crystal & symmetry & system & method & remark & result \\
\hline
the aqueous cleavage of the Si-Si bond of Si(OH)F-Si on an edge of a ten-atom cage cut from silicon and capped with H, as on a (100) face (a cluster model of silicon) by water (helped by NH3) & - & 3 further explicit waters, etchant at 1 mol/L, associative path & ωB97M-V/SMD//B3LYP-D4 & this method missed its lab check & Gibbs energy of the reactant complex relative to the separated reactants (25 °C) 3.5 kJ/mol; Gibbs energy of the first transition state relative to the separated reactants (Si-O forms and H transfer, 25 °C) 42.5 kJ/mol; Gibbs energy of the first intermediate relative to the separated reactants (adduct, 25 °C) 4.4 kJ/mol; Gibbs energy of the second transition state relative to the separated reactants (Si-Si breaks, 25 °C) 29.7 kJ/mol; Gibbs energy of the second intermediate relative to the separated reactants (with the bond broken and a new group on the center, 25 °C) -2.8 kJ/mol; Gibbs energy of the third transition state relative to the separated reactants (H transfer, 25 °C) 10.9 kJ/mol \\
initially bare Ge(100), with buckled dimers (p(2×2)), then modified (added HCl: 6.3 per nm²) & - & recoil ejection of GeHCl2 from the surface, kick along the outward normal to the group GeHCl2 as a whole, which has 1 Ge-Ge bond to the surface and whose Ge lies 1.80 Å below the highest atom, 1.28 nm² cell at 0 K & r2SCAN molecular dynamics & this method missed its lab check on differences between elements' cohesive energies; the threshold for a recoil of one of its atoms alone could be quite different & threshold recoil energy 3.06 eV; ratio of the threshold recoil energy to the frozen-atom removal energy 1.33 \\
surface step IrF* + H* → Ir* + HF* on an Ir(100) surface & - & - & optB88-vdW//rev-vdW-DF2 & the same calculation in rev-vdW-DF2 missed its lab check; the saddle is only one stage's, and another may be higher; DFT didn't follow the whole path & activation barrier from the separately adsorbed reactants 1.44 eV \\
ferroelectric orthorhombic (Pca2_1) Hf0.5Zr0.5O2(001) sandwiched between short-circuited Si-terminated MoSi2(001) electrodes & - & 8 cation planes thick, ordered alloy, tetragonal MoSi2 strained to fit the film, abrupt single-domain model, polarization counted from cubic fluorite & PBEsol on r2SCAN+rVV10 geometries & not checked against measurements & out-of-plane electric field in the film (negative if it opposes the polarization) 5.3 MV/cm \\
Ti at the Rh(111)/TaN(0001) coincidence interface with N-terminated WC-type TaN & - & solute coverage 1 atom per 1.00 nm², 16:13 coincidence cell, 13.9° rotation, TaN strained 1.5% and 1.5% & RPBE & the same calculation in r2SCAN missed its lab check; an idealized interface, with no sites tried inside the TaN; the fracture surfaces are metastable & Rice-Wang change in the work of separation per solute atom (negative if embrittling) (solute on the TaN fracture surface) 0.01 eV \\
monoclinic HfO2 & P21/c & Ir on Hf's site, in the growth that favours it most, with chemical potentials relative to the elements of -0.66 eV for Ir and -9.21 eV for Hf & r2SCAN with HSE06 band edges & an unsure finite-size correction; not checked against measurements & formation energy with Fermi level at valence band top (charge -4) 18.94 eV; formation energy with Fermi level at valence band top (charge -5) 23.43 eV \\
bare (0001) face of beta-Si3N4 & - & intact adsorbed hexafluorobutadiene, adsorbate coverage of 0.67 per nm² & r2SCAN on r2SCAN+rVV10 geometries & the surface is metastable, as it has a lower form; at best metastable, as a reacted form is lower & shift of the vacuum level by the adsorbate (relative to the adsorbate-free surface) -0.32 eV \\
amorphous form of InGaZnO4 & - & O atom (bonded to 3 In and 1 Ga; 3.05 Å from the defect) at an O vacancy with one H 2.7 Å away (charge -1; as H on metal; the missing O was bonded to 1 In and 3 Zn; the metals nearest to the vacant site are In at 1.4 Å, Zn at 2.2 Å, Zn at 2.4 Å, Zn at 3.0 Å and In at 3.2 Å) & r2SCAN & not checked against measurements; a learned potential made the glass; metals trap two of the electrons, and in HSE06 such forms are almost never as stable as charge +1; includes a lasting rearrangement of the glass; without the cell's charged background, about 0.2 eV higher per unit of positive charge; with the core hole its sign may differ & initial-state O 1s binding-energy shift (relative to its element's mean in the defect-free film) -0.22 eV; initial-state O 1s binding-energy shift (relative to the same atom without the defect) -0.01 eV \\
entrance-channel complex of the gas-phase MoF5 + N2H4 → Mo(NH2NH)F4 + HF protolysis & - & multiplicity = 2 & PW6B95-D3(BJ)//ωB97X-D3(BJ) & not checked against measurements & enthalpy at 298 K relative to the separated reactants -136.9 kJ/mol \\
α-aluminum oxide & No. 167 & pair made of a La-for-Al substitution and an O interstitial, charge -1, spin 1/2, about C1 symmetry, nucleus: Al with 7 O at 1.84 to 2.12 Å, 1.85 Å from the atom with the most spin & HSE06 & this charge is never the stable one; the isotropic part lacks core polarization & isotropic ²⁷Al hyperfine coupling a -29.8 MHz; axial ²⁷Al hyperfine coupling b (A∥ = a + 2b) 1.29 MHz \\
MoH2(EtCp)2 adsorbed on Mo(110) precovered with 9.1 H per nm² & - & slab cell with a surface area of 1.75 nm² & rev-vdW-DF2 & an adsorbate's ring lies on the surface, and has nearly left its metal & shortest bond from adsorbate Mo to surface Mo 2.71 Å; shortest bond from adsorbate C to surface Mo 2.16 Å; shortest bond from adsorbate H to surface Mo 1.91 Å; longest C-C bond length within the adsorbate 1.54 Å; longest Mo-C bond length within the adsorbate 2.39 Å; longest Mo-H bond length within the adsorbate 2.06 Å \\
α-cristobalite SiO2(101) with 4.9 single silanols per nm² & - & reaction O-Ru(C5H5)* + O3 → O-Ru(C5H5O3)* (oxidant's insertion; following O-H* + RuCp2 → O-Ru(C5H5)* + CpH; the grafted Ru is bonded to one O and one OH of the surface), 1.63 nm² cell & transition-state theory on HSE06-D3(BJ)//r2SCAN+rVV10 & not checked against measurements; a barrierless path may exist; a spin crossing wasn't calculated; its electronic state is in doubt; one determinant describes ozone poorly; the surface has already gained unpaired spins & log10 of the rate constant of crossing the barrier in s⁻¹ (from the adsorbed state, 100 °C) 1.5; log10 of the rate constant of crossing the barrier in s⁻¹ (from the adsorbed state, 200 °C) 3.9; log10 of the rate constant of crossing the barrier in s⁻¹ (from the adsorbed state, 300 °C) 5.6; log10 of the rate constant of crossing the barrier in s⁻¹ (from the adsorbed state, 400 °C) 6.7 \\